According to DFT (r2SCAN), oxygen at the carbon position next to oxygen at the carbon position in 4H-SiC (4H, q = 0, C site (4 × Si at 1.88–1.90 Å)) (remark: such values missed their lab check) has a ΔE_B(C 1s) w.r.t. perfect bulk (initial-state approx., 1 atom, 2.6 Å from defect center) of -0.26 eV, a ΔE_B(C 1s) w.r.t. perfect bulk (initial-state approx., 1 atom, 2.8 Å from defect center) of -0.24 eV, a ΔE_B(C 1s) w.r.t. perfect bulk (initial-state approx., 1 atom, 3.3 Å from defect center) of 0.05 eV, a ΔE_B(C 1s) w.r.t. perfect bulk (initial-state approx., 1 atom, 3.8 Å from defect center) of 0.34 eV, a ΔE_B(C 1s) w.r.t. perfect bulk (initial-state approx., 1 atom, 3.9 Å from defect center) of 0.06 eV and a ΔE_B(C 1s) w.r.t. perfect bulk (initial-state approx., 1 atom, 4.0 Å from defect center) of 0.32 eV.